DFT results

gaseous NHF, name: fluorohydridonitrogen | ωB97X-D3(BJ) | d(N–H): 1.034 angstrom | d(N–F): 1.359 angstrom | angle subtended at N by F and H: 101 degrees
reactant complex of the gas-phase oxidative addition Rh(EtCp) + NH3 → RhH(EtCp)(NH2), triplet multiplicity | ωB97X-D3(BJ) | N–H distance (bond broken in the reaction): 1.01 angstrom | Mayer bond order of the N–H bond broken in the reaction: 0.98 | Rh–N separation for the bond created by the reaction: 2.20 angstrom | Rh-N MBO (bond formed on reaction): 0.34 | Rh–H separation for the bond created by the reaction: 2.70 angstrom | Rh-H MBO (bond formed on reaction): 0.00
the gas-phase oxidative addition Ir(C2H4)Cp + NH3 → IrH(C2H4)(NH2)Cp | ωB97X-D3(BJ) | r(N···H) in the product (cleaved bond): 2.32 angstrom | residual N···H Mayer bond order in the product after cleavage of that bond: 0.03 | r_Ir–N (new bond, product geometry): 2.07 angstrom | Mayer's bond order for the new iridium-nitrogen bond in the reaction product: 0.88 | r_Ir–H (new bond, product geometry): 1.57 angstrom | Mayer's bond order for the new iridium-hydrogen bond in the reaction product: 0.85
the transition state of the gas-phase oxidative addition MoHCp(CO)2 + NH3 → MoH2(NH2)Cp(CO)2, singlet path | ωB97X-D3(BJ) | breaking nitrogen–hydrogen bond distance: 1.64 angstrom | order of the breaking nitrogen-hydrogen bond from Mayer analysis: 0.28 | Mo-N distance (forming bond): 2.16 angstrom | BO_Mayer(Mo–N) of the forming bond: 0.71 | Mo-H distance (forming bond): 1.71 angstrom | BO_Mayer(Mo–H) of the forming bond: 0.56
the gas-phase oxidative addition Ru(chd)(CO)2 + NH3 → RuH(NH2)(chd)(CO)2, chd: 1,3-cyclohexadiene | ωB97X-D3(BJ) | r(N···H) in the product (cleaved bond): 2.37 angstrom | residual N···H Mayer bond order in the product after cleavage of that bond: 0.06 | r_Ru–N (new bond, product geometry): 1.93 angstrom | Mayer's bond order for the new ruthenium-nitrogen bond in the reaction product: 0.89 | r_Ru–H (new bond, product geometry): 1.58 angstrom | Mayer's bond order for the new ruthenium-hydrogen bond in the reaction product: 0.85
gaseous HiPr-amd, HiPr-amd: N,N'-diisopropylacetamidine | PBE0-D3(BJ) | N–H distance: 1.00 angstrom
gas-phase oxidative addition of NH3 to Co(CH2CHCH2)(CO)2 to form CoH(CH2CHCH2)(NH2)(CO)2 | ωB97X-D3(BJ) (remark: a species has a lower, rearranged form) | r(N···H) in the product (cleaved bond): 2.36 angstrom | residual N···H Mayer bond order in the product after cleavage of that bond: 0.06 | r_Co–N (new bond, product geometry): 1.96 angstrom | Mayer's bond order for the new cobalt-nitrogen bond in the reaction product: 0.85 | r_Co–H (new bond, product geometry): 1.47 angstrom | Mayer's bond order for the new cobalt-hydrogen bond in the reaction product: 0.74
gas-phase oxidative addition Rh(acac)(cod) + NH3 → RhH(acac)(NH2)(cod), acac: acetylacetonate, cod: 1,5-cyclooctadiene | ωB97X-D3(BJ) (remark: a species has a lower, rearranged form) | r(N···H) in the product (cleaved bond): 2.39 angstrom | residual N···H Mayer bond order in the product after cleavage of that bond: 0.03 | r_Rh–N (new bond, product geometry): 2.01 angstrom | Mayer's bond order for the new rhodium-nitrogen bond in the reaction product: 0.95 | r_Rh–H (new bond, product geometry): 1.52 angstrom | Mayer's bond order for the new rhodium-hydrogen bond in the reaction product: 0.85
the transition state of the gas-phase oxidative addition Ru(CO)3 + NH3 → RuH(NH2)(CO)3, singlet path | ωB97X-D3(BJ) | breaking nitrogen–hydrogen bond distance: 1.53 angstrom | order of the breaking nitrogen-hydrogen bond from Mayer analysis: 0.37 | Ru-N distance (forming bond): 2.04 angstrom | BO_Mayer(Ru–N) of the forming bond: 0.57 | Ru-H distance (forming bond): 1.62 angstrom | BO_Mayer(Ru–H) of the forming bond: 0.63
gaseous NH2⁻, singlet, anion of: amino radical | ωB97X-D3(BJ) | N–H interatomic distance (central atom to ligand): 1.028 angstrom | angle H-N-H: 103 degrees